DFT results

Formula & Symmetry & Theory & C$_{44}$ [GPa] & ν$_{VRH}$ & Longitudinal wave speed c$_{L}$ in a polycrystal [km/s] & Aggregate shear-wave velocity V$_{S}$ [km/s] & Debye temperature derived from elastic moduli [K] \\
\hline
YScZr & P3m1 & SevenNet-l3i5 (machine-learned potential) & 14.74 & 0.349 & 4.421 & 2.131 & 239.8 \\